First-principles data

PBEsol ΔSCF on r2SCAN+rVV10 geometries gives a Hf atom (in C8H25HfN4; bonded to 4 N, and to 2 O of the surface) of reacted Hf(NMe2)4 (turned into C8H25HfN4 (with H from the slab, on Hf and O)) on am-HfO2 with a surface OH concentration of 6.7 per nm² (areal coverage of 0.84 per square nanometer) (remark: its lab check passed, but had no case like this; one small patch, and a learned potential made the glass; other products may be lower; less sure for a transition metal in a compound) a ΔBE(Hf 4f7/2) vs. the substrate peak of 0.00 eV.